Computed values

[r2SCAN+rVV10] monoclinic AgCuSe₆ (C2/m), (100) in-plane biaxial strain of -2%: maximum distance from Ag to its first-shell neighbors = 2.644 Å, ε_zz (z normal to the (100) plane) = 2.342 %